| compound | symmetry | functional | computed absorption onset relative to the band gap [eV] | Δn at 589 nm | 589 nm refractive index |
|---|---|---|---|---|---|
| rhombohedral Bi3 Sb1 Te6 | No. 160 | an independent-particle absorption spectrum (r²SCAN, shifted to HSE06's gap) | 0.16 | 0.215 | 6.15 |